First-principles data

formula; case; functional; remark; result
rutile-type TiO2(110) slab with 2.6 HF per nm² adsorbed on its originally bare surface; reaction HF(g) → HF(surface, split or whole), 1.15 nm^2 surface supercell; r2SCAN+rVV10; "not checked against measurements; a rebuilt layer, which a real surface needn't reach; sensitive to the slab's thickness"; "coverage-averaged reaction energy, 0 → this coverage -1.65 eV; average reaction energy from 1.7 per nm² to this coverage -1.56 eV"
Si(100)-(2×1), with one H on each dimer atom, after replacing 6.8 H per nm² by F; reaction H(surface) + 1/2 F2(g) → F(surface) + 1/2 H2(g), 1.18 nm² cell; HSE06//r2SCAN+rVV10; r2SCAN+rVV10 missed its lab check on metals; coverage-averaged reaction energy, 0 → this coverage -3.69 eV
initially bare Ni(100), after adsorbing 16.7 H per nm²; reaction 1/2 H2(g) → H(surface), 0.96 nm² cell; RPBE//r2SCAN+rVV10; "r2SCAN+rVV10 missed its lab check; its electronic state is in doubt"; "coverage-averaged reaction energy, 0 → this coverage -0.37 eV; average reaction energy from 12.5 per nm² to this coverage -0.38 eV"
initially clean a-InGaZnO4 with substitutional S_O at an areal density of 6.0 nm⁻²; reaction O(surface) + 1/2 S2(g) → S(surface) + 1/2 O2(g), 1.16 nm^2 surface supercell; r2SCAN+rVV10; "not checked against measurements; a rebuilt layer, which a real surface needn't reach; one patch of a glass that a learned potential made"; coverage-averaged reaction energy, 0 → this coverage 0.61 eV
initially bare bixbyite In2O3(111), after adsorbing 6.8 HBr per nm²; reaction HBr(g) → HBr(surface, split or whole), 1.78 nm² cell; r2SCAN+rVV10; "not checked against measurements; a rebuilt layer, which a real surface needn't reach"; "coverage-averaged reaction energy, 0 → this coverage -1.85 eV; average reaction energy from 5.1 per nm² to this coverage -1.40 eV"
bare Cu(110) following nitrogen adsorption, 16.7 × 10¹⁴ cm⁻² N added; reaction 1/2 N2(g) → N(surface), 0.72 nm^2 surface supercell; r2SCAN+rVV10; "this method missed its lab check; a rebuilt layer, which a real surface needn't reach; the slab may be too thin"; "coverage-averaged reaction energy, 0 → this coverage 0.74 eV; average reaction energy from 11.2 per nm² to this coverage 1.19 eV"
monolayer MoS2 with Cl_S substitutions at a density of 11.5 nm⁻²; reaction S(surface) + 1/2 Cl2(g) → Cl(surface) + 1/2 S2(g), 1.40 nm^2 surface supercell; HSE06//r2SCAN+rVV10; not checked against measurements; coverage-averaged reaction energy, 0 → this coverage 1.04 eV
amine-functionalized monoclinic HfO2(001) with 3.8 NH2/nm² and 3.8 OH/nm², both in bridging sites, after HCl adsorption at 5.7 molecules/nm²; reaction HCl(g) → HCl(surface, split or whole), 1.05 nm^2 surface supercell; r2SCAN+rVV10; "not checked against measurements; a rebuilt layer, which a real surface needn't reach; the starting surface has a lower form"; "coverage-averaged reaction energy, 0 → this coverage -1.52 eV; average reaction energy from 3.8 per nm² to this coverage -0.81 eV"
Si0.5Ge0.5(100)-(2×1), with one H on each dimer atom, after replacing 4.9 H per nm² by I; reaction H(surface) + 1/2 I2(g) → I(surface) + 1/2 H2(g), 1.23 nm² cell; r2SCAN+rVV10; "this method missed its lab check on metals; one random arrangement of the alloy"; coverage-averaged reaction energy, 0 → this coverage -0.98 eV
AlN(0001) with every outermost Al singly capped (NH2:NH3 = 3:1), following NH2 → F ligand exchange at 3.0 nm⁻²; reaction NH2(surface) + 1/2 F2(g) → F(surface) + 1/2 N2(g) + H2(g), 1.00 nm^2 surface supercell; RPBE//r2SCAN+rVV10; "not checked against measurements; the polar slab has an unscreened field"; coverage-averaged reaction energy, 0 → this coverage -3.74 eV
initially clean Ge(100)-p(2×2) with buckled dimers after adsorption of 3.1 O atoms per nm²; reaction O(g) → O(surface), 1.28 nm^2 surface supercell; rev-vdW-DF2//r2SCAN+rVV10; "r2SCAN+rVV10 missed its lab check on metals; a rebuilt layer, which a real surface needn't reach"; coverage-averaged reaction energy, 0 → this coverage -5.70 eV
initially uncovered monoclinic-phase ZrO2 (-111) facet following adsorption of 5.3 HBr per square nanometre; reaction HBr(g) → HBr(surface, split or whole), 1.33 nm^2 surface supercell; RPBE//r2SCAN+rVV10; "not checked against measurements; a rebuilt layer, which a real surface needn't reach"; "coverage-averaged reaction energy, 0 → this coverage -0.82 eV; average reaction energy from 3.0 per nm² to this coverage -0.47 eV"